Task: estimate the rev-vdW-DF2 result for the reaction Al(CH3CH(CH2)CH3)(iPr-amd)* → Al(CH3CH(CH2)CH3)* + iPr-amd* on Al-terminated θ-CuAl2(001) (iPr-amd: N,N'-diisopropylacetamidinate) (remark: the saddle has no imaginary mode on a rigid slab; DFT didn't follow the whole path).
Answer: TS Al···N distance (bond cleavage) 3.32 Å and ZPE difference between transition state and initial state -0.04 eV

Q: What does rev-vdW-DF2 give for Me-amd ligand loss from AlH(Me-amd)* to give AlH* and Me-amd* on the (111) surface of rhodium (Me-amd: N,N'-dimethylacetamidinate) (remark: DFT didn't follow the whole path)?
A: The TS Al···N distance (bond cleavage) is 2.00 Å, the imaginary frequency of the transition state (magnitude, rigid slab) is 139 cm⁻¹, the net Bader charge of the adsorbate at the transition state is 0.80 e and the ZPE difference between transition state and initial state is -0.01 eV.

Q: What does rev-vdW-DF2 give for the reaction Al(N(CH3)2)2(Cp)* → Al(N(CH3)2)(Cp)* + N(CH3)2* on Al-terminated RuAl(100)?
A: The TS Al···N distance (bond cleavage) is 3.14 Å, the imaginary frequency of the transition state (magnitude, rigid slab) is 121 cm⁻¹, the net Bader charge of the adsorbate at the transition state is -1.85 e and the ZPE difference between transition state and initial state is -0.05 eV.

Q: What does rev-vdW-DF2 give for the ligand dissociation step Al(N(CH3)2)(C2H5)2_ads → Al(C2H5)2_ads + N(CH3)2_ads on the Al-terminated Al3Ti(110) slab?
A: The TS Al···N distance (bond cleavage) is 2.62 Å, the imaginary frequency of the transition state (magnitude, rigid slab) is 204 cm⁻¹, the net Bader charge of the adsorbate at the transition state is -0.75 e and the ZPE difference between transition state and initial state is -0.03 eV.

Task: estimate the rev-vdW-DF2 result for the reaction Al(Me-amd)* → Al* + Me-amd* on Ru(10-15) (Me-amd: N,N'-dimethylacetamidinate).
Answer: TS Al···N distance (bond cleavage) 2.48 Å, imaginary frequency of the transition state (magnitude, rigid slab) 100 cm⁻¹, net Bader charge of the adsorbate at the transition state 0.81 e and ZPE difference between transition state and initial state -0.01 eV

Q: What does rev-vdW-DF2 give for the ligand dissociation step Al(L)Cl* → AlCl* + L* (L = N,N'-dimethylacetamidinate) on the Al/Ir-terminated IrAl(110) slab (Me-amd: N,N'-dimethylacetamidinate)?
A: The TS Al···N distance (bond cleavage) is 2.99 Å, the imaginary frequency of the transition state (magnitude, rigid slab) is 16 cm⁻¹, the net Bader charge of the adsorbate at the transition state is 0.51 e and the ZPE difference between transition state and initial state is -0.01 eV.

Task: estimate the rev-vdW-DF2 result for the elementary step Al(N(CH3)2)Cl* → N(CH3)2* + AlCl* over CoAl(110) (Al/Co-terminated).
Answer: TS Al···N distance (bond cleavage) 2.40 Å, imaginary frequency of the transition state (magnitude, rigid slab) 163 cm⁻¹, net Bader charge of the adsorbate at the transition state 0.16 e and ZPE difference between transition state and initial state -0.04 eV

Q: What does rev-vdW-DF2 give for the reaction Al(iPr-amd)* → Al* + iPr-amd* on Co(0001) (iPr-amd: N,N'-diisopropylacetamidinate) (remark: DFT didn't follow the whole path)?
A: The TS Al···N distance (bond cleavage) is 2.83 Å, the imaginary frequency of the transition state (magnitude, rigid slab) is 78 cm⁻¹, the net Bader charge of the adsorbate at the transition state is 0.35 e and the ZPE difference between transition state and initial state is -0.06 eV.